Q: What does PBEsol give for a two-dimensional crystal of Ge3Sb6SeS2Te9?
A: The average nearest-neighbor distance ⟨d_NN⟩ is 2.884 Å, the thickness between the outermost atoms is 10.51 Å, the cell parameter a is 7.120 Å, the mean interatomic distance between selenium and its 6 nearest neighbouring atoms is 2.949 Å and the mean interatomic distance between sulfur and its 6 nearest neighbouring atoms is 2.906 Å.

Q: What does rev-vdW-DF2 give for a two-dimensional crystal of Ge2NBr in Pmn2_1 (thickness 1 layer)?
A: The average nearest-neighbor distance ⟨d_NN⟩ is 2.177 Å, the thickness between the outermost atoms is 7.972 Å, the cell parameter a is 3.463 Å and the cell length b is 4.195 Å.